Calculations on LaRh4Se8 (R-3m) with r2SCAN yield a mean Bader charge on lanthanum atoms of 1.81 e, a mean Bader charge on rhodium atoms of 0.35 e and a mean Bader charge on selenium atoms of -0.40 e.

Calculations on Na2Gd2MgSi4O12F2 (P21/c) with r2SCAN yield a mean Bader charge on sodium atoms of 0.90 e, a mean Bader charge on gadolinium atoms of 2.25 e, a mean Bader charge on magnesium atoms of 1.77 e, a mean Bader charge on silicon atoms of 3.32 e, a mean Bader charge on oxygen atoms of -1.64 e and a mean Bader charge on fluorine atoms of -0.86 e.

Calculations on CsAgBe2Cl6 (C2/c) with r2SCAN+rVV10 yield a mean Bader charge on cesium atoms of 0.90 e, a mean Bader charge on silver atoms of 0.61 e, a mean Bader charge on beryllium atoms of 1.72 e and a mean Bader charge on chlorine atoms of -0.82 e.

Calculations on Rh5Zn4Ga (P4/mmm) with r2SCAN yield a mean Bader charge on rhodium atoms of -0.51 e, a mean Bader charge on zinc atoms of 0.47 e and a mean Bader charge on gallium atoms of 0.69 e.